Calculated properties

Calculations on the Hf atom at the Σ3 twist boundary on the (110) plane of bcc Mo (one segregated atom for every 0.84 nm² of boundary) with r²SCAN (remark: not checked against measurements) yield a free-surface segregation energy from a substitutional site in bulk Mo (negative if bound) (solute at its most stable site on either fracture surface) of -0.68 eV.